PBEsol gives the W impurity on the (111) surface of Ir [#225] (surface: vicinal (332) (unreconstructed), step: B (close-packed, triangular microfacet), terrace width: 12.5 Å, line density: 1 W/8.1 Å of step, site: substitutional W_Ir (top layer, step foot)) (remark: converged only to about 0.04 eV) a work function change relative to the clean surface of -0.03 eV.